gallium(II) selenide (GaSe), 2D slab, biaxial strain ε_∥ = +4%
functional: r2SCAN meta-GGA
lowest zone-center optical phonon frequency (negative if imaginary): 55.76 cm^-1

rhombohedral Fe2BiTiO6 (space group R3, #146)
functional: MACE-MPA-0 (machine-learned potential)
remark: not the ground state
lowest zone-center optical phonon frequency (negative if imaginary): 103.6 cm^-1

NiTiSb (space group F-43m), on the lattice of NiMnSb
functional: DFT (PBEsol)
lowest zone-center optical phonon frequency (negative if imaginary): 226.1 cm^-1

orthorhombic WTa (space group Cmmm, #65), uniaxial [010] strain of -4.5%, laterally clamped
functional: DFT (PBEsol)
lowest zone-center optical phonon frequency (negative if imaginary): 138.4 cm^-1

hexagonal BeNaSb (space group P63/mmc, #194)
functional: DFT (PBEsol)
lowest zone-center optical phonon frequency (negative if imaginary): 48.90 cm^-1

tetragonal Ge5SiN8 (space group I-4, #82)
functional: PET-OMAD-S+D3(BJ) (machine-learned potential)
lowest zone-center optical phonon frequency (negative if imaginary): 148.5 cm^-1

Ag2Cu2SeTe (space group P4mm)
functional: PET-OMAD-S (machine-learned potential)
lowest zone-center optical phonon frequency (negative if imaginary): 31.07 cm^-1

cubic AuPt3 (space group Pm-3m, #221)
functional: DFT-LDA
lowest zone-center optical phonon frequency (negative if imaginary): 118.7 cm^-1

GeSi3 (space group R3m), -1.5% biaxial strain in the (0001) plane
functional: DFT (PBEsol)
lowest zone-center optical phonon frequency (negative if imaginary): 89.38 cm^-1

rhombohedral ZnCdS2 (space group R3m, #160)
functional: DFT (PBE)
lowest zone-center optical phonon frequency (negative if imaginary): 55.92 cm^-1

cubic Co3LiC (space group Pm-3m, #221)
functional: PET-OMat-S (machine-learned potential)
lowest zone-center optical phonon frequency (negative if imaginary): 127.5 cm^-1

trigonal CSi3O8 (space group P3m1, #156)
functional: SevenNet-l3i5 (machine-learned potential)
lowest zone-center optical phonon frequency (negative if imaginary): -208.8 cm^-1